Simulation summary

α-AlF3(01-12), six-coordinated site, reaction Al(CO)* + 3 F* → Al vacancy + AlF3(CO)(g) at a top Al atom (originally bonded to 6 F), 1.92 nm² cell by HSE06-D3(BJ)//r2SCAN+rVV10 (remark: not checked against measurements; a state may be metastable) => desorption energy of the volatile etch product 4.89 eV